Computed values

We ran ωB97M-V//ωB97X-D3(BJ) on GaClI$_2$⁻(g) → GaI$_2$⁻(g) + Cl(g) (remark: not checked against measurements) and found that its reaction energy for dissociation at 0 K is 2.85 eV.
When the gas-phase dissociation TaCl4(OPh)⁻ → TaCl4⁻ + OPh is calculated with ωB97M-V//ωB97X-D3(BJ) (remark: not checked against measurements; a ground state's spin is unsure), the reaction energy for dissociation at 0 K is 3.65 eV.
When the fragmentation of gaseous SiCl(OH)⁺ to Si(OH)⁺ and a neutral Cl atom is calculated with ωB97M-V//ωB97X-D3(BJ) (remark: not checked against measurements), the reaction energy for dissociation at 0 K is 1.72 eV.
We ran ωB97M-V//ωB97X-D3(BJ) on HfCl(OH)⁻(g) → Hf(OH)⁻(g) + Cl(g) (remark: not checked against measurements; an electronic state is unsure) and found that its reaction energy for dissociation at 0 K is 6.05 eV.
We ran ωB97M-V//ωB97X-D3(BJ) on the gas-phase dissociation V(O)Me⁻ → VMe + O⁻ (remark: not checked against measurements; unsure, as CCSD(T) disagrees) and found that its reaction energy for dissociation at 0 K is 5.95 eV.
We ran ωB97M-V//ωB97X-D3(BJ) on the gas-phase dissociation Rh(hfac)(CO)⁻ → Rh(CO) + hfac⁻ (hfac: hexafluoroacetylacetonato) (remark: not checked against measurements) and found that its reaction energy for dissociation at 0 K is 1.84 eV.
When the gas-phase reaction Co(CO)(NO)⁻ → Co(NO)⁻ + CO is calculated with ωB97M-V//ωB97X-D3(BJ) (remark: not checked against measurements; unsure, as CCSD(T) disagrees; spin-contaminated), the reaction energy for dissociation at 0 K is 1.81 eV.
We ran ωB97M-V//ωB97X-D3(BJ) on the gas-phase dissociation GeCl3(acac)⁺ (rearranged) → GeCl3⁺ + acac (acac: acetylacetonato) (remark: not checked against measurements) and found that its reaction energy for dissociation at 0 K is 2.54 eV.